Calculated properties

A complex of fluorine on the oxygen site and hafnium on the gallium site in monoclinic gallium(III) oxide was studied in HSE06 hybrid DFT, where its E_bind (F_O^{+1} + Hf_Ga^{+1} ⇌ (F_O–Hf_Ga)^{+2}, positive means attraction) equals -0.64 eV.
Within r2SCAN meta-GGA, a complex of boron on the silicon site and magnesium on the silicon site in alpha-quartz silicon dioxide [P3_221] (remark: the host may rearrange around Mg_Si(0)) is found to have an E_bind (B_Si^{0} + Mg_Si^{0} ⇌ (B_Si–Mg_Si)^{0}, positive means attraction) of 2.42 eV and an E_bind (B_Si^{-1} + Mg_Si^{0} ⇌ (B_Si–Mg_Si)^{-1}, positive means attraction) of 1.23 eV.
Within HSE06 hybrid DFT, a bismuth-vacancy complex in diamond cubic silicon [Fd-3m] is found to have an E_bind (p-type limit, EF = Ev, positive means attraction) of 1.14 eV, an E_bind (EF = Ev + Eg/2, positive means attraction) of 1.76 eV and an E_bind (neutral pair from neutral constituents, positive means attraction) of 2.29 eV.
Within HSE06 hybrid DFT, Sc on Hf's site next to Ta on Hf's site in monoclinic HfO2 [P21/c] is found to have an E_bind (EF = Ev + Eg/2, positive means attraction) of 0.28 eV, an E_bind (n-type limit, EF = Ec, positive means attraction) of -0.16 eV and an E_bind (neutral pair from neutral constituents, positive means attraction) of 4.28 eV.
A complex of nitrogen on the oxygen site and silicon on the scandium site in cubic scandia was studied in HSE06 hybrid DFT (remark: N_O–Si_Sc(+6) may not be converged; the host may rearrange around N_O–Si_Sc(+6)), where its E_bind (N_O^{+4} + Si_Sc^{+1} + h⁺ ⇌ (N_O–Si_Sc)^{+6}, positive means attraction) equals 0.98 eV.
Within r2SCAN meta-GGA, a complex of niobium on the zirconium site and a native oxygen interstitial in m-zirconium dioxide (remark: Nb_Zr–O_i(-3) is lower with its parts further apart; the host may rearrange around Nb_Zr–O_i(-3)) is found to have an E_bind (Nb_Zr^{-1} + O_i^{-2} ⇌ (Nb_Zr–O_i)^{-3}, positive means attraction) of -0.03 eV.
Within PBE0, a complex of silicon on the gallium site and an oxygen-site vacancy in IGZO (InGaZnO4) [P2/m] (long-range-ordered alloy) is found to have an E_bind (Si_Ga^{+1} + V_O^{+2} ⇌ (Si_Ga–V_O)^{+3}, positive means attraction) of -0.23 eV and an E_bind (Si_Ga^{+1} + V_O^{0} ⇌ (Si_Ga–V_O)^{+1}, positive means attraction) of 0.32 eV.
Within HSE06 hybrid DFT, B on Ga's site next to Sc on Ga's site in wurtzite GaN [P63mc] is found to have an E_bind (B_Ga^{+1} + Sc_Ga^{0} ⇌ (B_Ga–Sc_Ga)^{+1}, positive means attraction) of 0.46 eV and an E_bind (B_Ga^{0} + Sc_Ga^{0} ⇌ (B_Ga–Sc_Ga)^{0}, positive means attraction) of 0.13 eV.
Within r2SCAN meta-GGA, a complex of scandium on the hafnium site and yttrium on the zirconium site in ordered Hf0.5Zr0.5O2 [Pc] (long-range-ordered alloy) (remark: the host may rearrange around Sc_Hf–Y_Zr(+2); the host may rearrange around Sc_Hf(+1); the host may rearrange around Y_Zr(+1)) is found to have an E_bind (Sc_Hf^{+1} + Y_Zr^{+1} ⇌ (Sc_Hf–Y_Zr)^{+2}, positive means attraction) of 0.34 eV.
A complex of silicon on the germanium site and an oxygen-site vacancy in alpha-quartz germania was studied in r2SCAN meta-GGA, where its E_bind (Si_Ge^{0} + V_O^{0} ⇌ (Si_Ge–V_O)^{0}, positive means attraction) equals -1.04 eV.
A complex of carbon on the nitrogen site and a boron-site vacancy in hexagonal boron nitride was studied in HSE06 hybrid DFT (remark: C_N–v_B(0) can rearrange into a lower defect; C_N–v_B can rearrange into a lower defect; v_B can rearrange into a lower defect), where its E_bind (neutral pair from neutral constituents, positive means attraction) equals 2.38 eV.
A complex of a silicon-site vacancy and the oxygen interstitial in beta-silicon nitride [P6_3/m] was studied in PBE0 (remark: v_Si–O_i(-4) may not be converged; v_Si–O_i can rearrange into a lower defect; v_Si can rearrange into a lower defect; the host may rearrange around O_i(-2)), where its E_bind (V_Si^{-2} + O_i^{-2} ⇌ (V_Si–O_i)^{-4}, positive means attraction) equals 0.04 eV.
A complex of nitrogen on the carbon site and oxygen on the carbon site in zincblende silicon carbide was studied in HSE06 hybrid DFT, where its E_bind (N_C^{+1} + O_C^{+2} ⇌ (N_C–O_C)^{+3}, positive means attraction) equals -0.88 eV, its E_bind (N_C^{+1} + O_C^{+1} ⇌ (N_C–O_C)^{+2}, positive means attraction) equals -0.50 eV and its E_bind (N_C^{+1} + O_C^{0} ⇌ (N_C–O_C)^{+1}, positive means attraction) equals -0.17 eV.
Within PBE0, a complex of zirconium on the aluminum site and the hydrogen interstitial in corundum (aluminum oxide) is found to have an E_bind (Zr_Al^{+1} + H_i^{+1} ⇌ (Zr_Al–H_i)^{+2}, positive means attraction) of -0.24 eV, an E_bind (Zr_Al^{+1} + H_i^{-1} ⇌ (Zr_Al–H_i)^{0}, positive means attraction) of 2.22 eV, an E_bind (Zr_Al^{0} + H_i^{-1} ⇌ (Zr_Al–H_i)^{-1}, positive means attraction) of 1.37 eV and an E_bind (Zr_Al^{-1} + H_i^{-1} ⇌ (Zr_Al–H_i)^{-2}, positive means attraction) of 0.75 eV.
Within HSE06 hybrid DFT, Ga on Al's site next to Ga on Al's site in wurtzite AlN [P63mc] is found to have an E_bind (p-type limit, EF = Ev, positive means attraction) of -0.01 eV, an E_bind (EF = Ev + Eg/2, positive means attraction) of -0.01 eV, an E_bind (n-type limit, EF = Ec, positive means attraction) of -0.01 eV and an E_bind (neutral pair from neutral constituents, positive means attraction) of -0.01 eV.
Within r2SCAN meta-GGA, a complex of beryllium on the gallium site and a gallium-site vacancy in zincblende gallium(III) arsenide (remark: Be_Ga–v_Ga can rearrange into a lower defect; v_Ga can rearrange into a lower defect) is found to have an E_bind (Be_Ga^{-1} + V_Ga^{-1} ⇌ (Be_Ga–V_Ga)^{-2}, positive means attraction) of -0.23 eV, an E_bind (Be_Ga^{-1} + V_Ga^{-2} ⇌ (Be_Ga–V_Ga)^{-3}, positive means attraction) of -0.39 eV and an E_bind (Be_Ga^{-1} + V_Ga^{-3} ⇌ (Be_Ga–V_Ga)^{-4}, positive means attraction) of -0.89 eV.